| compound | space group | system | method | remark | result |
|---|---|---|---|---|---|
| RaSeS | P4/mmm | - | HSE06 | - | calculated band gap 2.0 eV |
| WSe2 grown in a hydrogen ambient (10^−4 bar, 800 °C, anion share 0.6) with Nb at a doping level of 10^18.5 cm⁻³ and given a post-growth anneal at 675 °C | - | - | VASP (PBEsol with hybrid band edges) | - | log10 p (cm^-3) 17.77; acceptor ionization energy EA 0.139 eV; log10 of the solid solubility limit in atoms/cm³ 20.59; μ − μ_sat -0.943 eV |
| Li8HgCd3Cl16 | Pmmm | - | r²SCAN+rVV10 | - | mass per unit volume 3.39 g cm⁻³; E_hull (compound itself excluded from the hull) 21 meV per atom; atomization energy per atom 3.13 eV atom⁻¹ |
| MgAu3 | P63/mmc | (21-30) surface | r2SCAN | - | work function φ 4.8 eV |
| geikielite (TiMgO3) | R-3 | - | r2SCAN | - | optical dielectric constant calculated with r2SCAN 4.38 |
| NV⁻ center in 3C-SiC with three Ge cap atoms under (−2, −2, +1.2)% strain | - | - | r²SCAN with broken-symmetry determinants | - | ES − ET 0.20 eV |
| Cu3TaPo2Te2 | Cmm2 | - | r²SCAN+D4 | - | formation energy -0.2 eV atom⁻¹ |
| RhTeCl | P-3m1 | - | vdW-DF-cx | - | mass per unit volume 6.49 g cm⁻³; E_hull (compound itself excluded from the hull) 12 meV per atom |
| thorium iron silicide ThFe2Si2 | I4/mmm | (0 0 1) face | r2SCAN | - | NH3 adsorption energy ΔE_ads in the molecular state from r2SCAN -0.84 eV |
| potassium tungsten cobalt arsenide K3W2Co4As6 | I4/mmm | - | r2SCAN | - | volume 20 Å3/atom |
| GaSb grown in a hydrogen ambient (10^−1 bar, 700 °C, anion share 0.7) with Zn at a doping level of 10^19.95 cm⁻³ and given a post-growth anneal at 400 °C | - | - | VASP (PBEsol with hybrid band edges) | - | log10 p (cm^-3) 19.95; decimal logarithm of the compensation charge density in cm⁻³ 16.93; μ − μ_sat -0.264 eV |
| Ge: germanium with 1 O, 2 P and 1 H added, and 2 Ge removed, in charge state +1, structure 04f213 | - | - | Our DFT code (PBEsol) | - | ΔE vs. initial structure 0.00 eV |
| zinc sulfide ZnS2 | Pa-3 | - | r2SCAN | - | formation energy -0.5 eV atom⁻¹ |
| Os on Ru(0001) at 275 °C and 10000 Pa with +1.5% applied strain | - | - | Our DFT code (PBE) | counted from water less hydrogen | energy of O* -0.23 eV |
| La2CsH2S2 | R-3m | (01-15) face | r2SCAN | - | surface energy σ 0.4 J/m2 |
| lithium tantalum nitride LiTaN2 | R-3m | - | r2SCAN | - | calculated band gap 1.5 eV |